Simulation summary

| Compound | Space group | Theory | Result |
|---|---|---|---|
| Ti5MoCo4 | P4/mmm | MACE-MPA-0 (machine-learned potential) | C44 47.80 GPa; Hill-averaged Poisson ratio 0.367; isotropic aggregate V_P 5.730 km s⁻¹; transverse wave speed c_T in a polycrystalline solid 2.626 km s⁻¹; θ_D from the mean sound velocity 367.9 K |
| CNNb₂W₂ | I4̄m2, #119 | SevenNet-l3i5 (machine-learned potential) | C44 60.16 GPa; Hill-averaged Poisson ratio 0.336; isotropic aggregate V_P 4.883 km s⁻¹; transverse wave speed c_T in a polycrystalline solid 2.430 km s⁻¹; θ_D from the mean sound velocity 344.5 K |
| C₂N₃Nb₅ | P6̄m2, #187 | PET-OMat-S (machine-learned potential) | C44 155.2 GPa; Hill-averaged Poisson ratio 0.246; isotropic aggregate V_P 8.293 km s⁻¹; transverse wave speed c_T in a polycrystalline solid 4.814 km s⁻¹; θ_D from the mean sound velocity 707.1 K |
| MgTi2Pd3 | P4/mmm | PET-OMat-S (machine-learned potential) | C44 65.03 GPa; Hill-averaged Poisson ratio 0.345; isotropic aggregate V_P 4.798 km s⁻¹; transverse wave speed c_T in a polycrystalline solid 2.332 km s⁻¹; θ_D from the mean sound velocity 310.4 K |
| C₅Ti₄W | P6̄m2, #187 | MACE-MPA-0 (machine-learned potential) | C44 16.57 GPa; Hill-averaged Poisson ratio 0.395 |
| Zr2Ti2AsSb | I4mm | PET-OMAD-S (machine-learned potential) | C44 48.11 GPa; Hill-averaged Poisson ratio 0.321; isotropic aggregate V_P 5.112 km s⁻¹; transverse wave speed c_T in a polycrystalline solid 2.623 km s⁻¹; θ_D from the mean sound velocity 330.0 K |
| BrCa₂N | R3m, #160 | PET-OMat-S (machine-learned potential) | C44 16.53 GPa; Hill-averaged Poisson ratio 0.269; isotropic aggregate V_P 5.166 km s⁻¹; transverse wave speed c_T in a polycrystalline solid 2.905 km s⁻¹; θ_D from the mean sound velocity 349.2 K |
| FeTi₄ | I4/m, #87 | EAM (force field) | C44 81.14 GPa; Hill-averaged Poisson ratio 0.393; isotropic aggregate V_P 5.508 km s⁻¹; transverse wave speed c_T in a polycrystalline solid 2.313 km s⁻¹; θ_D from the mean sound velocity 308.0 K |
| AlCuNbNi | F4̄3m, #216 | DFT (r2SCAN) | C44 88.88 GPa; Hill-averaged Poisson ratio 0.358; isotropic aggregate V_P 5.898 km s⁻¹; transverse wave speed c_T in a polycrystalline solid 2.772 km s⁻¹; θ_D from the mean sound velocity 389.9 K |
| CrMn₂Si | Fm3̄m, #225 | DFT-PBEsol | C44 136.6 GPa; Hill-averaged Poisson ratio 0.309; isotropic aggregate V_P 7.822 km s⁻¹; transverse wave speed c_T in a polycrystalline solid 4.111 km s⁻¹; θ_D from the mean sound velocity 623.2 K |
| TaVAl2 | P4/mmm | MACE-MPA-0 (machine-learned potential) | C44 107.6 GPa; Hill-averaged Poisson ratio 0.387; isotropic aggregate V_P 5.468 km s⁻¹; transverse wave speed c_T in a polycrystalline solid 2.351 km s⁻¹; θ_D from the mean sound velocity 316.1 K |
| Au₂MgSnSr | I4̄m2, #119 | PET-MAD-S 1.6 (machine-learned potential) | C44 25.83 GPa; Hill-averaged Poisson ratio 0.356; isotropic aggregate V_P 3.316 km s⁻¹; transverse wave speed c_T in a polycrystalline solid 1.566 km s⁻¹; θ_D from the mean sound velocity 181.7 K |
| BiCuPb | F4̄3m, #216 | DFT (r2SCAN) | C44 6.32 GPa; Hill-averaged Poisson ratio 0.389; isotropic aggregate V_P 2.766 km s⁻¹; transverse wave speed c_T in a polycrystalline solid 1.179 km s⁻¹; θ_D from the mean sound velocity 134.4 K |
| Au₆GeRb₂Si | R3m, #160 | PET-OMat-S (machine-learned potential) | C44 5.44 GPa; Γ-point frequency of the computational cell's topmost phonon branch 298.4 cm⁻¹; mixing energy relative to RbAu₃Si and RbAu₃Ge in the R3m structure -1.681 meV atom⁻¹; Hill-averaged Poisson ratio 0.402; isotropic aggregate V_P 2.687 km s⁻¹; transverse wave speed c_T in a polycrystalline solid 1.090 km s⁻¹ |
| Pt2CuZn | I4/mmm | PET-OMAD-S (machine-learned potential) | C44 90.62 GPa; Hill-averaged Poisson ratio 0.355; isotropic aggregate V_P 4.188 km s⁻¹; transverse wave speed c_T in a polycrystalline solid 1.986 km s⁻¹; θ_D from the mean sound velocity 278.9 K |
| AlN₄Sc₂Y | P3m1, #156 | SevenNet-l3i5 (machine-learned potential) | C44 68.59 GPa; Hill-averaged Poisson ratio 0.364; isotropic aggregate V_P 6.621 km s⁻¹; transverse wave speed c_T in a polycrystalline solid 3.058 km s⁻¹; θ_D from the mean sound velocity 423.3 K |
| AlGa₂N₅Sc₂ | R3̄m, #166 | PET-OMAD-S (machine-learned potential) | C44 111.9 GPa; Hill-averaged Poisson ratio 0.249; isotropic aggregate V_P 8.486 km s⁻¹; transverse wave speed c_T in a polycrystalline solid 4.906 km s⁻¹; θ_D from the mean sound velocity 755.3 K |
| AlIn₄Sb₅ | I4̄m2, #119 | PET-OMat-S (machine-learned potential) | C44 26.10 GPa; Hill-averaged Poisson ratio 0.298; Vickers hardness (empirical model) 2.863 GPa; isotropic aggregate V_P 3.571 km s⁻¹; transverse wave speed c_T in a polycrystalline solid 1.915 km s⁻¹; θ_D from the mean sound velocity 194.3 K |
| BeHg₂Te₅Zn₂ | R3m, #160 | PET-OMat-S (machine-learned potential) | C44 17.57 GPa; Hill-averaged Poisson ratio 0.300; isotropic aggregate V_P 3.178 km s⁻¹; transverse wave speed c_T in a polycrystalline solid 1.698 km s⁻¹; θ_D from the mean sound velocity 179.8 K |
| Ba2MgPd | R3m | MACE-MPA-0 (machine-learned potential) | C44 5.03 GPa; Hill-averaged Poisson ratio 0.341; isotropic aggregate V_P 2.216 km s⁻¹; transverse wave speed c_T in a polycrystalline solid 1.090 km s⁻¹; θ_D from the mean sound velocity 105.5 K |
| PdSi₂Zr₂ | P4/mbm, #127 | PET-OMat-S (machine-learned potential) | C44 113.2 GPa; Hill-averaged Poisson ratio 0.266; isotropic aggregate V_P 6.064 km s⁻¹; transverse wave speed c_T in a polycrystalline solid 3.424 km s⁻¹; θ_D from the mean sound velocity 440.1 K |
| Co₅Cr | P6̄2m, #189 | SevenNet-l3i5 (machine-learned potential) | C44 69.18 GPa; Hill-averaged Poisson ratio 0.312; isotropic aggregate V_P 5.418 km s⁻¹; transverse wave speed c_T in a polycrystalline solid 2.831 km s⁻¹; θ_D from the mean sound velocity 429.4 K |
| Cd4Hg3S6Se | R3m | Stillinger-Weber (force field) | C44 28.53 GPa; Hill-averaged Poisson ratio 0.279; isotropic aggregate V_P 4.105 km s⁻¹; transverse wave speed c_T in a polycrystalline solid 2.271 km s⁻¹; θ_D from the mean sound velocity 256.4 K |
| Pd₃S₅Se | P3m1, #156 | rVV10 | C44 23.61 GPa; Hill-averaged Poisson ratio 0.284 |